Computed values

Crystal & Space group & Method & Remark & Energy of mixing ΔE$_{mix}$ (reference states: HfTiTa$_{2}$Ge$_{2}$ and HfVTa$_{2}$Ge$_{2}$, both in space group I4mm) [meV/atom] \\
\hline
Hf2TiVTa4Ge4 & Amm2 & BEEF-vdW & doubtful: the cell and its end members may not have kept one structure & -1.308 \\